Computed values

We ran r2SCAN+rVV10 on a shorted capacitor of polar (Pca21) Hf0.5Zr0.5O2 (001) between O-ended RuO2(100) electrodes (8 cation planes thick, ordered alloy, rutile RuO2 strained to fit the film, abrupt single-domain model, polarization counted from cubic fluorite, with 1/2 O added and 1/2 H added for each outermost cation at its top interface, polarized away from the top interface, at the interface that the polarization points away from) (remark: not checked against measurements; the film became distorted at an interface; the film reconstructed here) and found that its areal density of contacts between hafnium in the film and ruthenium in the electrode is 5.0 per nm², its minimum Hf(film)–Ru(electrode) interatomic distance d_min is 3.12 Å, its avg. contact length, film Hf to electrode Ru is 3.53 Å, its areal density of contacts between zirconium in the film and ruthenium in the electrode is 5.0 per nm², its minimum Zr(film)–Ru(electrode) interatomic distance d_min is 3.22 Å and its avg. contact length, film Zr to electrode Ru is 3.38 Å. We ran r2SCAN+rVV10 on a short-circuited RuAl(110)/Hf0.5Zr0.5O2(001)/RuAl(110) capacitor with a ferroelectric Pca2_1 film (8 cation planes thick, ordered alloy, CsCl-type RuAl strained to fit the film, abrupt single-domain model, polarization counted from cubic fluorite, with 1/2 H added for each outermost cation at its top interface, polarized away from the top interface, at the interface that the polarization points away from) (remark: not checked against measurements) and found that its areal density of contacts between hafnium in the film and ruthenium in the electrode is 6.3 per nm², its minimum Hf(film)–Ru(electrode) interatomic distance d_min is 2.83 Å, its avg. contact length, film Hf to electrode Ru is 3.32 Å, its areal density of contacts between zirconium in the film and aluminum in the electrode is 3.8 per nm², its minimum Zr(film)–Al(electrode) interatomic distance d_min is 3.01 Å and its avg. contact length, film Zr to electrode Al is 3.20 Å.